compound, space group, system, theory, remark, result
Hf3ScN2, "P-3m1, #164", Be_i center, r2SCAN, -, binding energy of one added Be atom -0.71 eV; volume that one added Be atom takes up 8.6 Å³; change of the cell's net moment with one Be atom added 1.17 μB
Ni5Si2, "Cccm, #66", Be_i center, r2SCAN, with the framework broken, binding energy of one added Be atom -0.02 eV
monoclinic Nb6C5, "C2/m, #12", Be_i center, r2SCAN, -, binding energy of one added Be atom -1.57 eV; volume that one added Be atom takes up 5.2 Å³; change of the cell's net moment with one Be atom added 0.00 μB
SnAg5Mg2, "Pbam, #55", Be_i center, r2SCAN, -, binding energy of one added Be atom -1.33 eV; volume that one added Be atom takes up 17.4 Å³; change of the cell's net moment with one Be atom added 0.00 μB
MnFe6Co, R-3m, interstitial Be, r2SCAN, -, binding energy of one added Be atom -2.56 eV; volume that one added Be atom takes up 13.0 Å³; change of the cell's net moment with one Be atom added 1.25 μB
Zr6O, "P-31m, #162", Be_i center, r2SCAN, -, binding energy of one added Be atom -1.42 eV; volume that one added Be atom takes up 12.0 Å³; change of the cell's net moment with one Be atom added 0.00 μB
VTiC, "I-42d, #122", Be_i center, r2SCAN, -, binding energy of one added Be atom -1.08 eV; volume that one added Be atom takes up 4.6 Å³; change of the cell's net moment with one Be atom added 0.00 μB
Zr3Zn2O, P4132, interstitial Be, r2SCAN, -, binding energy of one added Be atom -1.54 eV; volume that one added Be atom takes up 11.5 Å³; change of the cell's net moment with one Be atom added -1.16 μB
scandia, "R-3c, #167", Be_i center, r2SCAN, with the framework broken, binding energy of one added Be atom -3.11 eV
eta-carbide Al2NiTi3C, -, Be_i center, r2SCAN, with a doubt in its output, binding energy of one added Be atom -1.01 eV
m-zirconium dioxide, -, Be_i center, r2SCAN, -, binding energy of one added Be atom -2.32 eV; volume that one added Be atom takes up 3.3 Å³; change of the cell's net moment with one Be atom added 0.00 μB
yttrium hexacyanocobaltate, "P6_3/mmc, #194", Be_i center, r2SCAN, with the framework broken, binding energy of one added Be atom -0.88 eV
ordered Sc0.25Al0.75N, "Cm, #8", Be_i center, r2SCAN, -, binding energy of one added Be atom -3.41 eV; volume that one added Be atom takes up 6.6 Å³; change of the cell's net moment with one Be atom added 0.00 μB
AlCo14, "P4_2/mnm, #136", Be_i center, r2SCAN, -, binding energy of one added Be atom -1.11 eV; volume that one added Be atom takes up 9.5 Å³; change of the cell's net moment with one Be atom added -1.37 μB
GdScO2, R-3m, interstitial Be, r2SCAN, "may include the filling of a band, with a doubt in its output", binding energy of one added Be atom -1.56 eV
CoLa3, "Pnma, #62", Be_i center, r2SCAN, "with one Co atom pushed out of its site, with the framework broken", binding energy of one added Be atom -0.82 eV